Q: What does HISS give for H interstitial in amorphous In-Sn-O (In:Sn = 5:1) (155-atom sample no. 4) (remark: a learned potential made the glass; the activation energy is too high, to judge by measurements on In-Ga-Zn oxides)?
A: The long-range diffusion barrier relative to the most stable site, q = +1 is 1.67 eV.

Q: What does DFT-r2SCAN give for interstitial H in amorphous In-Ga-Mg oxide (In:Ga:Mg = 1:1:1) (154-atom sample no. 3) (remark: a learned potential made the glass; the activation energy is too high, to judge by measurements on In-Ga-Zn oxides)?
A: The long-range diffusion barrier relative to the most stable site, q = +1 is 1.61 eV.

Task: estimate the HISS result for interstitial H in amorphous In-Al-Zn oxide (In:Al:Zn = 3:1:2) (154-atom sample no. 6) (remark: a learned potential made the glass; the activation energy is too high, to judge by measurements on In-Ga-Zn oxides).
Answer: long-range diffusion barrier relative to the most stable site, q = +1 1.22 eV

Task: estimate the HSE06 (relaxed in HSE06) result for interstitial H in amorphous SnO2 (156-atom sample no. 4) (remark: a learned potential made the glass; the activation energy is too high, to judge by measurements on In-Ga-Zn oxides).
Answer: long-range diffusion barrier relative to the most stable site, q = +1 1.18 eV

Task: estimate the DD-PBE0 result for an O vacancy in amorphous In-Ga-Zn oxide (In:Ga:Zn = 3:1:1) (168-atom sample no. 7) (remark: a learned potential made the glass; not checked against measurements; the highest saddle's energy is only estimated; corrected for the glass's own relaxation).
Answer: long-range diffusion barrier relative to the most stable site, q = +2 1.15 eV